wurtzite aluminum nitride, substitutional Hg impurity at the Al site (HgAl), total magnetization (μB): 1 for q = 0, 0 for q = -1; HSE06; E(0/-) - E_VBM: 1.22 eV; E_CBM - E(0/-): 4.38 eV
amorphous Ga-Zn oxide (Ga:Zn = 5:1), O atom (bonded to 1 Ga and 2 Zn; to 2 Ga and 1 Zn without the defect; 3.67 Å from the defect) at interstitial H (charge -1; as a hydroxyl; nearest metals Ga at 2.3 Å, Ga at 2.4 Å, Ga at 2.4 Å, Ga at 2.9 Å and Ga at 3.0 Å); r2SCAN (remark: not checked against measurements; a learned potential made the glass; metals trap two of the electrons, and in HSE06 such forms are almost never as stable as charge +1; without the cell's charged background, about 0.2 eV higher per unit of positive charge; with the core hole its sign may differ); initial-state O 1s core-level binding energy shift relative to the O average in the defect-free film: -0.35 eV; initial-state O 1s core-level shift (CLS) from the same atom's binding energy in the pristine structure: -0.40 eV
otherwise clean Si0.5Ge0.5(001)-(2×1) coherently strained to Si (−2.0% strain), reaction H* + H* → H2(g) (recombinative desorption) at neighbouring atoms of two dimers in one row (Ge-H and Ge-H), 2.36 nm² supercell; rev-vdW-DF2//r2SCAN+rVV10 (remark: not checked against measurements; a state with two lone dangling bonds may have a lower, spin-polarized form; one random arrangement of the alloy); ΔE_rxn (separated products): 0.64 eV; surface reaction energy excluding product desorption: 0.58 eV; product desorption energy: 0.07 eV
gas-phase electron–ScI2 collision process yielding the ScI⁺ fragment ion, a neutral I atom and 2 free electrons; r2SCAN-D4//ωB97X-D3(BJ) (remark: not checked against measurements; an electronic state is unsure); Eth (thermochemical, 0 K): 9.98 eV
two-atom system of uncharged Cr and Fe in free space, lowest electronic state found, relative to the separated-atom limit; scalar-relativistic Hartree-Fock (remark: not checked against measurements); interatomic potential at 0.5 Å: 1078.7 eV; interatomic potential at 0.6 Å: 540.9 eV; interatomic potential at 0.7 Å: 290.7 eV; interatomic potential at 0.8 Å: 167.9 eV; interatomic potential at 0.9 Å: 101.3 eV; interatomic potential at 1 Å: 63.32 eV
hydroxylated α-Al2O3(0001), with 15.3 bridging OH per nm², reaction O-H* + SiMe2(NMe2)2 → O-SiMe2(NMe2)* + HNMe2 (first ligand exchange), 1.37 nm² cell; r2SCAN+rVV10; d_Si-O (new bond, final state): 1.64 Å
the gas-phase dissociative electron attachment e⁻ + AcOMe → CH3OCO⁻ + CH3, parent molecule: methyl acetate; PBE0-D3(BJ)//ωB97X-D3(BJ) (remark: not checked against measurements); Eth (thermochemical, 0 K): 2.84 eV
wurtzite GaN alloyed with Ca and Ge at 16.7% and 16.7% of the cation sites, respectively, 0 GPa, one Ga32Ca8Ge8N48 quasirandom supercell, spatially uniform +P to −P switching through P6_3/mmc; LDA (remark: the same calculation in r2SCAN+rVV10 missed its lab check; real films switch at far lower fields); intrinsic coercive field from max. dE/dP along the path, forward switching: 36.9 MV/cm; intrinsic coercive field from the maximum slope of the switching path, backward: 37.8 MV/cm